{"formula": "Ni4ErBa2O8", "sg": "Cmmm", "xc": "PBE+U", "formation energy [eV per atom]": -2.1}
{"formula": "PbGe15", "sg": "P3m1", "xc": "PBEsol", "formation energy [eV per atom]": 0.1}
{"formula": "MgSnSTe", "sg": "Pmn21", "xc": "rev-vdW-DF2", "formation energy [eV per atom]": -0.8}
{"formula": "HfGeO4", "sg": "Pnc2", "xc": "LAK", "remark": "doubtful: it includes the strain energy of another functional's geometry", "formation energy [eV per atom]": -2.9}
{"formula": "CrSBr", "sg": "Pmmn", "xc": "r²SCAN", "remark": "doubtful: it includes the strain energy of another functional's geometry", "formation energy [eV per atom]": -1.2}
{"formula": "SnAl22Eu6", "sg": "Fm-3m", "xc": "PBE+U", "formation energy [eV per atom]": -0.2}
{"formula": "Sc3In2Al3N8", "sg": "Cm", "case": "Cm order with 67% unlike pairs", "xc": "revPBE", "remark": "doubtful: it includes the strain energy of another functional's geometry", "formation energy [eV per atom]": -0.8}
{"formula": "Al2InSb3", "sg": "P3m1", "xc": "rVV10", "formation energy [eV per atom]": 0.2}
{"formula": "Ti2C", "sg": "R-3m", "xc": "LDA", "remark": "doubtful: it includes the strain energy of another functional's geometry", "formation energy [eV per atom]": -0.7}
{"formula": "Sr3O2Se", "sg": "P-3m1", "xc": "SevenNet-0 (machine-learned potential)", "formation energy [eV per atom]": -2.4}
{"formula": "cuprostibite (Cu2Sb)", "lab value": "formation enthalpy = -2.74 kcal/mol (298 K)", "xc": "PBEsol", "formation energy [eV per atom]": 0.0}
{"formula": "Bi2Ni3S2", "sg": "C2/m", "xc": "SevenNet-0 (machine-learned potential)", "formation energy [eV per atom]": -0.3}
{"formula": "PbSe", "sg": "Cmcm", "lab value": "PbSe (Fm-3m): formation enthalpy = -24.6 kcal/mol (298 K)", "xc": "LDA", "remark": "doubtful: it includes the strain energy of another functional's geometry", "formation energy [eV per atom]": -0.5}
{"formula": "Co3PdCu2", "sg": "P3m1", "xc": "r²SCAN", "remark": "doubtful: it includes the strain energy of another functional's geometry", "formation energy [eV per atom]": 0.1}
{"formula": "NbWCo6", "sg": "P-6m2", "xc": "PBEsol", "formation energy [eV per atom]": -0.2}
{"formula": "BiNaS2", "sg": "P4/mmm", "xc": "r²SCAN", "formation energy [eV per atom]": -0.8}